First-principles data

Compound; Space group; Case; Theory; Remark; Result
BeZnSe2 (beryllium zinc selenide); P3m1, #156; neutral Va_Be, 36-atom cell; DFT-LDA; doubtful; "total spin magnetic moment of the cell 0.142 μ_B; largest atomic spin magnetic moment 0.023 μ_B"
InGaSe2 (indium gallium selenide); Pmn21, #31; -; MACE-MPA-0+D3(BJ) (machine-learned potential); -; bulk modulus K 32 GPa
NbGe2; I4/mmm; (001) surface, 12.7 Å film; GGA-PBEsol; -; surface formation energy 1.4 J/m²
SnHfO3 (tin hafnium oxide); R-3, #148; atomically thin sheet, 1 layer; r2SCAN+rVV10; -; enthalpy of formation -2.8 eV atom⁻¹
MgZnSnGeO6; R3, #146; -; GGA-PBE; -; cell volume per atom 11 Å^3/atom
LaNbO4; I41/a; (001) surface, 8.8 Å film; GGA-PBE; -; CBM depth below vacuum 3.0 eV
WVS2Se2; P3m1, #156; -; r2SCAN+D3(BJ); -; "average DOS within approximately ±0.4 eV of the Fermi level 0.163 states/eV per atom; degree of spin polarisation around E_F -28.56 %; largest atomic spin magnetic moment 0.918 μ_B"
intermetallic Ta6SnPb; Pm-3, #200; In_Pb, 1 in 4; GGA-PBEsol; doubtful; average DOS within approximately ±0.4 eV of the Fermi level 0.948 states/eV per atom